First-principles data

compound	system	method	remark	gas permeation barrier, taken as the maximum insertion energy along the easiest path through the glass with respect to the free gas [eV]	migration barrier from the lowest-energy site to the highest saddle point on the most favorable path through the glass [eV]
amorphous SiO2	one H2 molecule, at one cell's bottleneck, in a ring of 7 Si and 7 O atoms, centred 2.05 Å from the nearest atom of the undisturbed glass, closest contact H to O 2.40 Å	r²SCAN on r²SCAN+rVV10 geometries	not checked against measurements; a learned potential made the glass	0.37	0.41
organosilicate glass (SiCOH) with two methyl groups to three Si (modelled as Si27C18O45H54)	one CH4 molecule, at one cell's bottleneck, centred 1.69 Å from the nearest atom of the undisturbed glass, closest contact H to H 2.03 Å	rev-vdW-DF2 on r²SCAN+rVV10 geometries	not checked against measurements; the glass is a bond-switching model	0.64	0.80